Computed values

clean Ir(111), surface Ir atom (bonded to 9 Ir, and to N of the adsorbate; 0.1 Å above the adsorbate-free surface's top heavy atom; one of 2 alike) beside the adsorbed product of the step SiMe3* → SiMe2* + Me* (earlier: SiMe3(NMe2) dissociates at its bond to NMe2), coverage = 0.98/nm2 by r2SCAN+rVV10 (remark: the product may have lower forms) -> Ir-Ir bond length (min) 2.64 Å, longest Ir-Ir bond distance 2.77 Å, distance from surface Ir to the bonded N atom of the adsorbate 2.15 Å